DFT results

ZrMnNi (Amm2) / r²SCAN / electrons per atom (filled shells, Zr 4d) 3.2 / band centre from the Fermi level (filled shells, Zr 4d) -2.13 eV / electrons per atom (filled shells, Mn 3d) 5.7 / band centre from the Fermi level (filled shells, Mn 3d) -2.47 eV / electrons per atom (filled shells, Ni 3d) 8.8 / band centre from the Fermi level (filled shells, Ni 3d) -2.32 eV
LaPI (C2/m) / r²SCAN+rVV10 / electrons per atom (filled shells, La 5d) 1.8 / electrons per atom (filled shells, La 4f) 0.2 / band centre from the valence band top (filled shells, La 4f) -1.56 eV / electrons per atom (filled shells, P 3p) 3.7 / band centre from the valence band top (filled shells, P 3p) -2.40 eV / electrons per atom (filled shells, I 5p) 5.3
Li3Pb2US6 (C2/m) / r²SCAN / electrons per atom (filled shells, Pb 6s) 1.9 / band centre from the valence band top (filled shells, Pb 6s) -6.57 eV / electrons per atom (filled shells, Pb 6p) 1.5 / electrons per atom (filled shells, U 6d) 2.7 / electrons per atom (filled shells, U 5f) 2.8 / band centre from the valence band top (filled shells, U 5f) -0.93 eV
La4ScTe5 (I4/mmm) / r²SCAN+rVV10 / electrons per atom (filled shells, La 5d) 2.3 / electrons per atom (filled shells, La 4f) 0.2 / band centre from the Fermi level (filled shells, La 4f) -2.00 eV / electrons per atom (filled shells, Sc 3d) 1.8 / band centre from the Fermi level (filled shells, Sc 3d) -2.44 eV / electrons per atom (filled shells, Te 5s) 1.6
PbFeO(BO3) (Pnma) / r²SCAN+U / electrons per atom (filled shells, B 2p) 1.0 / band centre from the valence band top (filled shells, B 2p) -4.65 eV / electrons per atom (filled shells, O 2p) 5.0 / band centre from the valence band top (filled shells, O 2p) -3.08 eV
Sc4CoRh (C2/c) / r²SCAN / electrons per atom (filled shells, Sc 3d) 1.8 / band centre from the Fermi level (filled shells, Sc 3d) -1.80 eV / electrons per atom (filled shells, Co 3d) 8.0 / band centre from the Fermi level (filled shells, Co 3d) -1.89 eV / electrons per atom (filled shells, Rh 4d) 8.5 / band centre from the Fermi level (filled shells, Rh 4d) -2.87 eV
Y3IrPtIn3 (P-6) / r²SCAN / electrons per atom (filled shells, In 5s) 1.1 / band centre from the Fermi level (filled shells, In 5s) -5.71 eV / electrons per atom (filled shells, In 5p) 2.2 / band centre from the Fermi level (filled shells, In 5p) -2.45 eV
Ba3Fe3Se7 (P6_3mc) / r²SCAN+rVV10 / electrons per atom (filled shells, Ba 5p) 6.0 / band centre from the valence band top (filled shells, Ba 5p) -12.58 eV / electrons per atom (filled shells, Fe 3d) 6.3 / band centre from the valence band top (filled shells, Fe 3d) -3.44 eV / electrons per atom (filled shells, Se 4p) 5.0 / band centre from the valence band top (filled shells, Se 4p) -2.12 eV
KAgMnCl4 (P2_1/m) / r²SCAN+U+rVV10 / electrons per atom (filled shells, K 3p) 6.0 / band centre from the valence band top (filled shells, K 3p) -12.27 eV / electrons per atom (filled shells, Ag 4d) 9.9 / band centre from the valence band top (filled shells, Ag 4d) -1.66 eV / electrons per atom (filled shells, Mn 3d) 5.2 / band centre from the valence band top (filled shells, Mn 3d) -2.77 eV
Ti2Mn (I4/mmm) / r²SCAN / electrons per atom (filled shells, Ti 3d) 2.9 / band centre from the Fermi level (filled shells, Ti 3d) -1.60 eV / electrons per atom (filled shells, Mn 3d) 6.0 / band centre from the Fermi level (filled shells, Mn 3d) -1.49 eV
ZrV6Ge6 (P6/mmm) / r²SCAN / electrons per atom (filled shells, Zr 4d) 3.1 / band centre from the Fermi level (filled shells, Zr 4d) -2.45 eV / electrons per atom (filled shells, V 3d) 4.0 / band centre from the Fermi level (filled shells, V 3d) -1.96 eV / electrons per atom (filled shells, Ge 4s) 1.4 / band centre from the Fermi level (filled shells, Ge 4s) -9.08 eV
Y2NiIrZn (Imm2) / r²SCAN / electrons per atom (filled shells, Y 4d) 2.2 / band centre from the Fermi level (filled shells, Y 4d) -2.49 eV / electrons per atom (filled shells, Ni 3d) 8.9 / band centre from the Fermi level (filled shells, Ni 3d) -1.87 eV / electrons per atom (filled shells, Ir 5d) 8.2 / band centre from the Fermi level (filled shells, Ir 5d) -2.72 eV
Sr2Ir3CuSn4 (P-4m2) / r²SCAN / electrons per atom (filled shells, Ir 5d) 8.3 / band centre from the Fermi level (filled shells, Ir 5d) -2.43 eV / electrons per atom (filled shells, Cu 3d) 9.8 / band centre from the Fermi level (filled shells, Cu 3d) -3.21 eV / electrons per atom (filled shells, Sn 5s) 1.5 / band centre from the Fermi level (filled shells, Sn 5s) -7.89 eV
LaTiBi3 (Pbcm) / r²SCAN+rVV10 / electrons per atom (filled shells, La 5d) 2.1 / electrons per atom (filled shells, La 4f) 0.2 / band centre from the Fermi level (filled shells, La 4f) -1.50 eV / electrons per atom (filled shells, Ti 3d) 2.9 / band centre from the Fermi level (filled shells, Ti 3d) -1.50 eV / electrons per atom (filled shells, Bi 6s) 1.7
LaAg2GaGe (P4/nmm) / r²SCAN / electrons per atom (filled shells, La 5d) 2.1 / band centre from the Fermi level (filled shells, La 5d) -2.21 eV / electrons per atom (filled shells, La 4f) 0.2 / band centre from the Fermi level (filled shells, La 4f) -1.62 eV / electrons per atom (filled shells, Ag 4d) 9.7 / band centre from the Fermi level (filled shells, Ag 4d) -5.30 eV
RbPu(CO3)2 (C2/c) / r²SCAN+U / electrons per atom (filled shells, C 2p) 1.4 / band centre from the valence band top (filled shells, C 2p) -8.00 eV / electrons per atom (filled shells, O 2p) 4.7 / band centre from the valence band top (filled shells, O 2p) -5.19 eV
V4Au2CN (P-3m1) / r²SCAN / electrons per atom (filled shells, V 3d) 3.8 / band centre from the Fermi level (filled shells, V 3d) -2.52 eV / electrons per atom (filled shells, Au 5d) 9.6 / band centre from the Fermi level (filled shells, Au 5d) -4.95 eV / electrons per atom (filled shells, C 2p) 3.3 / band centre from the Fermi level (filled shells, C 2p) -4.59 eV
SrPd4SnAs2 (P4/mmm) / r²SCAN / electrons per atom (filled shells, As 4s) 1.7 / band centre from the Fermi level (filled shells, As 4s) -11.66 eV / electrons per atom (filled shells, As 4p) 3.8 / band centre from the Fermi level (filled shells, As 4p) -3.87 eV
NaTl2Sc3F12 (R-3m) / r²SCAN / electrons per atom (filled shells, F 2p) 5.6 / band centre from the valence band top (filled shells, F 2p) -2.23 eV
Zr3Pt2Ga4 (C2/m) / r²SCAN / electrons per atom (filled shells, Zr 4d) 3.1 / band centre from the Fermi level (filled shells, Zr 4d) -2.55 eV / electrons per atom (filled shells, Pt 5d) 8.8 / band centre from the Fermi level (filled shells, Pt 5d) -4.21 eV / electrons per atom (filled shells, Ga 4s) 1.1 / band centre from the Fermi level (filled shells, Ga 4s) -7.38 eV
La3P2Te (P-3m1) / r²SCAN+rVV10 / electrons per atom (filled shells, La 5d) 2.0 / electrons per atom (filled shells, La 4f) 0.2 / band centre from the Fermi level (filled shells, La 4f) -2.31 eV / electrons per atom (filled shells, P 3p) 3.8 / band centre from the Fermi level (filled shells, P 3p) -2.48 eV / electrons per atom (filled shells, Te 5s) 1.6
Rb2CuCl2F2 (I4/mmm) / r²SCAN+U / electrons per atom (filled shells, F 2p) 5.8 / band centre from the valence band top (filled shells, F 2p) -1.91 eV
YFe6Ga6 (Immm) / r²SCAN / electrons per atom (filled shells, Y 4d) 2.4 / band centre from the Fermi level (filled shells, Y 4d) -2.73 eV / electrons per atom (filled shells, Fe 3d) 6.8 / band centre from the Fermi level (filled shells, Fe 3d) -2.46 eV / electrons per atom (filled shells, Ga 4s) 1.2 / band centre from the Fermi level (filled shells, Ga 4s) -6.62 eV
KNa2LaBr6 (R3) / r²SCAN+rVV10 / electrons per atom (filled shells, K 3p) 6.0 / band centre from the valence band top (filled shells, K 3p) -11.44 eV / electrons per atom (filled shells, La 5d) 1.6 / electrons per atom (filled shells, La 4f) 0.2 / band centre from the valence band top (filled shells, La 4f) -0.50 eV / electrons per atom (filled shells, Br 4p) 5.6